Si substituting for Cu at the coincidence interface of Al-terminated θ-CuAl2(001) with TiN(001) (most stable site, one solute atom per 0.72 nm², matched at 1:4 surface cells, rotated by 0°, TiN strained by 0.3% and 0.3%) was studied in r2SCAN (remark: an idealized interface, with no sites tried inside the TiN), where its distance from the Si solute to the nearest Cu atom equals 2.37 angstrom, its distance from the Si solute to the nearest Al atom equals 2.52 angstrom and its volume of the Voronoi polyhedron around the Si solute equals 13.9 Å^3.